Simulation summary

indium gallium oxide (amorphous, 1 In per 2 Ga), O atom (bonded to 1 In and 2 Ga; 3.55 Å from the defect) at an O vacancy holding two H (charge +2; as one H on metal and a hydroxyl; the missing O was bonded to 4 Ga; nearest metals Ga at 1.8 Å, Ga at 2.0 Å, Ga at 2.2 Å, Ga at 2.2 Å and Ga at 3.3 Å) | HSE06 on r²SCAN geometries (remark: such values missed their lab check; a learned potential made the glass) | C_Q(¹⁷O): 5.18 MHz
Ge in Fd-3m, perfect 60° dislocation, Burgers vector 1/2⟨110⟩, line along ⟨110⟩, glide plane (111), core structure: shuffle set, reconstructed, split or spread over 6 Å, dipole array with cores 18 Å apart | r2SCAN (remark: not checked against measurements; the cell has little or no gap, so it may not be converged; a split core, whose energy depends on the cell) | E/L (core + elastic): 0.968 eV/Å
the gas-phase dissociation AlH2(SMe) → AlH2 + SMe | r²SCAN-D4//ωB97X-D3(BJ) (remark: not checked against measurements) | dissociation energy at 0 K: 3.73 eV
Zn/Ti co-doped rocksalt GaN with 25% Zn and 25% Ti on the cation sites, no applied stress, one SQS realization with cell contents Ga24Zn12Ti12N48 | r²SCAN+rVV10 | effective coordination number around N: 5.7 | mean bond length of nitrogen atoms: 2.111 Å
Mo(110) (clean surface), reaction MoO2Cl2 → MoO2Cl* + Cl* at a full inhibitor layer of hexanethiol (bound by HexSH → C6H13* + S* + ½ H2; 2.6 per nm²), less one molecule per cell,, 1.54 nm² supercell, gas pressure 10 Pa | transition-state theory on optB88-vdW//r²SCAN+rVV10 (remark: not checked against measurements; an upper limit; with estimated vibrations) | lg of the reactive collision probability at the surface at 400 °C: 0.0
Cl-terminated Si(100)-(2×1) (one Cl per dimer atom), etch step (*Si)2(*SiCl)SnCl + HCl(g) → (*Si)(*SiCl)SnCl2 + *SiH (HCl breaking the Sn-Si back bond; Sn in place of the reacting Si atom), in-plane cell area of 1.18 nm² | r²SCAN+rVV10 | change in outward dipole moment per cell from the initial surface to the transition state: -0.07 e Å | net charge on the reacting Si atom at the transition state from Hirshfeld population analysis: -0.04 e | net charge on the reacting Sn atom at the transition state from Hirshfeld population analysis: 0.29 e | net charge on the reacting Cl atom at the transition state from Hirshfeld population analysis: -0.07 e | net charge on the reacting H atom at the transition state from Hirshfeld population analysis: -0.01 e | change in outward dipole moment per cell from the initial surface to the adsorbed products: -0.10 e Å
InSe monolayer supported on a polar α-In2Se3-like Al2Te3 monolayer, 1×1 top layer, 1×1 polar bottom layer strained to fit, its intrinsic dipole pointing to InSe above its fourfold side | r²SCAN+rVV10 (remark: not checked against measurements; rough, as the gap is nearly or fully closed) | E_CBM(InSe) − E_CBM(polar layer): -0.963 eV | E_CBM(InSe) − E_vac(below the polar layer): -5.510 eV
a single Bi adatom on Ir(111) | r²SCAN+rVV10 | shortest adatom–Ir bond length at the global-minimum site: 2.70 Å | Δz from the clean surface's topmost atom, at the most stable binding site: 2.22 Å | Bader charge at the preferred adsorption site: 0.60 e | abs(ms) of the adatom from Hirshfeld partitioning, lowest-energy adsorption site: 0.00 μB | E(hcp) − E(fcc): 0.023 eV
w-GaN:Fe with Fe at 8.33% of cation sites, no applied stress, one SQS realization with cell contents Ga44Fe4N48 | r²SCAN+rVV10 (remark: not checked against measurements) | piezoelectric coupling coefficient kt^2: 1.6 %
bare W(110), tricarbonyl(cycloheptatriene)molybdenum adsorbed on a full inhibitor layer of (dimethylamino)trimethylsilane (bound by SiMe3(NMe2) → SiC5H14N* + ½ H2; 2.0 per nm²), 1.48 nm² cell | transition-state theory on rev-vdW-DF2//r²SCAN+rVV10 (remark: not checked against measurements; with estimated vibrations) | log10 of the rate constant for non-dissociative desorption in s⁻¹ at 150 °C: 12.9
clean Mo(110) vs. a-Si3N4 bearing 4.3 NH2/nm² and 4.3 NH/nm², initial uptake of tetrakis(dimethylamido)molybdenum after the inhibitor bis(dimethylamino)dimethylsilane (100 Pa; a layer with a one-molecule gap in each cell wherever it stays), at 10 Pa precursor | transition-state theory on rev-vdW-DF2//r²SCAN+rVV10 (no better than guessing on published processes) (remark: this method missed its lab check on sticking probabilities; first steps on ideal surfaces, not a film's selectivity; one patch of a glass that a learned potential made; the limits are for a further step that takes 1 s or no time; the reference surface relaxed to a lower form; the slab has a lower form; this approach missed its lab check on selectivity; uptake on Mo(110) is rough) | lower limit of log_10[R_uptake(Mo(110))/R_uptake(Si3N4)] at 150 °C: 5.5 | lower limit of log_10[R_uptake(Mo(110))/R_uptake(Si3N4)] at 250 °C: 1.7 | lower limit of log_10[R_uptake(Mo(110))/R_uptake(Si3N4)] at 350 °C: -0.9 | upper bound on log10 of the uptake-rate ratio, Mo(110) to Si3N4, at 150 °C: 7.3 | upper bound on log10 of the uptake-rate ratio, Mo(110) to Si3N4, at 250 °C: 7.2 | upper bound on log10 of the uptake-rate ratio, Mo(110) to Si3N4, at 350 °C: 6.6
unsupported 2-cation-layer (010) slab cleaved from ferroelectric o-Hf0.5Zr0.5O2 (Pca21), polar axis c, Hf and Zr in alternate planes, in-plane lattice relaxed, with areas as cut, bare | one-shot HSE06 on r²SCAN+rVV10 orbitals and geometries (remark: not checked against measurements; the film left that phase as it relaxed, and what it became depends on the search; the k-mesh can miss a band edge) | VBM depth below the mean vacuum level of the two faces: 8.41 eV | electron affinity averaged over both surfaces: 3.36 eV | calculated electronic band gap (counting any surface states): 5.05 eV
NiCuSb2 in P-3m1, r²SCAN geometry | HSE06 + Boltzmann transport with a constant mean free path (remark: not checked against measurements) | relative resistivity change in a transverse magnetic field (orbital effect, averaged over three axes, B times mean free path of 100 T nm): 1.2 % | relative resistivity change in a transverse magnetic field (orbital effect, averaged over three axes, B times mean free path of 1000 T nm): 34 % | orbital LMR at B × MFP = 100 T nm (mean of three axes): 0.71 % | orbital LMR at B × MFP = 1000 T nm (mean of three axes): 20 %
wurtzite AlN with Mg on 12.5% of the cation sites and Zr on 12.5% of the cation sites, stress-free, one quasi-random Al36Mg6Zr6N48 cell, uniform polarization reversal through the layered hexagonal structure | LDA (remark: not checked against measurements) | polarisation switching barrier: 87.9 meV per formula unit | relative energy of the reversed state (initial state = 0, dopants not redistributed): -6.7 meV per formula unit | Psp (half the switching charge along c): 117.1 μC cm⁻²
non-crystalline SiO2 with 4.1 surface OH groups per square nanometer, bis(acetylacetonato)dicarbonylruthenium adsorbed, 1.45 nm² supercell, gas pressure 10 Pa | transition-state theory on rev-vdW-DF2//r²SCAN+rVV10 (remark: not checked against measurements; one patch of a glass that a learned potential made; the slab has a lower form) | log10 θ_mol,eq (fractional, non-reactive) at 250 °C: -5.6
amorphous SiBCN with 8% H (modelled as Si28B24N54C8H10), reaction B-N + H2 → B-H + H-N of one molecule with one B-N bond, at one 1.55 Å bond picked for a low transition state, with the attacked B bonded to 3 N, and the leaving N to 2 B and 1 Si at angles of 105° and 118° to the bond, before the molecule comes | r²SCAN+rVV10 (remark: the glass is a bond-switching model) | Bader charge on the attacked B atom: 2.26 e | net Bader charge on the departing N: -2.28 e
gaseous SnCl4(NHMe2), name: tetrachloro(dimethylamine)tin | binary-encounter-Bethe (BEB) theory on Hartree-Fock orbitals with an ωB97M-V threshold (remark: not checked against measurements) | electron collisional ionisation rate coefficient in a Maxwellian plasma with kT_e = 2 eV: 3.6e-16 m³/s | electron collisional ionisation rate coefficient in a Maxwellian plasma with kT_e = 3 eV: 3.6e-15 m³/s | electron collisional ionisation rate coefficient in a Maxwellian plasma with kT_e = 5 eV: 2.7e-14 m³/s | electron collisional ionisation rate coefficient in a Maxwellian plasma with kT_e = 10 eV: 1.5e-13 m³/s
tetragonal P42/nmc Hf0.75Zr0.25O2 with La substituting 6.25% of the cation sites and charge-compensating vacancies on 1.56% of the O sites, no applied stress, one SQS realization with cell contents Hf23Zr7La2O63 | HSE06 (remark: the same calculation in r2SCAN+rVV10 missed its lab check; the tetragonal cell is distorted, and is tetragonal only on average; the cell is held, and may deform if free; linear only in small fields) | ⟨ε^S⟩, static relative permittivity: 30.7 | minimum principal value of the static relative permittivity tensor at fixed strain: 24.2 | intermediate principal static dielectric constant (strain-clamped): 33.3 | largest principal static dielectric constant at fixed strain: 34.5
the reactant complex of the gas-phase reaction HfCp2Cl2 + HOSiH2OSiH2OH → Hf(OSiH2OSiH2OH)CpCl2 + CpH, singlet; path: direct proton transfer from the second OH; second reactant: a molecular model of a pair of neighbouring silanols; surface modeled: silica | ωB97X-D3(BJ) | Hf-C bond length (bond that breaks during the reaction): 2.46 Å | Hf–C Mayer BO (bond cleaved in the reaction): 1.93 | H-O bond length (bond that breaks during the reaction): 0.97 Å | Hf-O internuclear distance for the bond formed in going from reactants to products: 3.97 Å | Hf–O Mayer BO (bond made in the reaction): 0.05 | H-C internuclear distance for the bond formed in going from reactants to products: 3.11 Å
α-alumina, Ta at an interstitial site (Ta_i) | r2SCAN (remark: the guest may have taken a host atom's site) | Bader charge on Ta for defect charge state q = +5: 3.06 e | Bader charge on Ta for defect charge state q = +4: 2.59 e
3C-SiC in F-43m, Se on C's site, charge +1, 1 unpaired electron, no free-carrier scattering, 1e20 defects/cm³ | r²SCAN + T-matrix and Boltzmann transport (remark: this method missed its lab check on dopants that give free carriers; the defect's scattering is probably a little low; leaves out scattering by the defect's spin or reorientation; sensitive to a small gap between the defect's levels) | average phonon-defect scattering rate at 2 THz: 0.52 ns⁻¹ | average phonon-defect scattering rate at 3 THz: 4.3 ns⁻¹ | average phonon-defect scattering rate at 4 THz: 38 ns⁻¹ | average phonon-defect scattering rate at 6 THz: 220 ns⁻¹ | average phonon-defect scattering rate at 8 THz: 92 ns⁻¹ | average phonon-defect scattering rate at 12 THz: 97 ns⁻¹
O vacancy close to the o-Hf0.5Zr0.5O2(100)/a-SiO2 heterointerface, interface 2 + 4.5 Å into o-Hf0.5Zr0.5O2, 1 hafnium + 2 zirconium neighbours | HISS (remark: one site in one model; the same calculation in HSE06 missed its lab check) | ε(+2/+1) above the valence band of orthorhombic-phase Hf0.5Zr0.5O2: 4.31 eV | ε(+1/0) above the valence band of orthorhombic-phase Hf0.5Zr0.5O2: 4.69 eV | ε(0/-2) above the valence band of orthorhombic-phase Hf0.5Zr0.5O2: 5.89 eV
perovskite CaTiO3 with 2 Hf for Ti in 8 formula units, one quasi-random cell, stress-free, space group P21 | r²SCAN+rVV10 (remark: not checked against measurements) | greatest distance of any O atom from its ideal site: 0.64 Å
Σ19 (331)[1-10] symmetric tilt grain boundary in fluorite NiSi2 | PBEsol + Landauer transport (remark: the same calculation in r2SCAN missed its lab check on pure metals' clean boundaries) | specific resistance: 1.84 fΩ m² | mean electron reflection probability: 52.1 % | areal Landauer conductance: 0.2837 ×10¹⁵ S/m²